Computed values

amorphous form of InGaZnO4, O atom (bonded to 2 In, 1 Ga and 1 Zn; 2.50 Å from the defect) at an O vacancy holding one H (charge -1; as H on metal; the missing O was bonded to 2 In, 1 Ga and 1 Zn; nearest metals In at 2.1 Å, Ga at 2.1 Å, Zn at 2.2 Å, In at 2.3 Å and Zn at 3.3 Å)
functional: LAK on r2SCAN geometries
remark: such values missed their lab check; a learned potential made the glass; it may ionize in a larger cell; metals trap two of the electrons, and in HSE06 such forms are almost never as stable as charge +1; the sign means little, as η is near 1
¹⁷O C_Q: 1.42 MHz